Crystal & System & Method & Remark & Length of the Cl–Zr bond [Å] & Vertical distance above the highest heavy atom of the adsorbate-free surface [Å] \\
\hline
bare Si(100) p(2×2) surface with tilted dimers & Cl atom (bonded to Zr; one of 2 alike) of intact adsorbed ZrCl4, coverage 0.85 per nm² & r2SCAN+rVV10 & partly dissociated, with a bond stretched by over 18%; at best metastable, as a reacted form is lower & 2.36 & 3.4 \\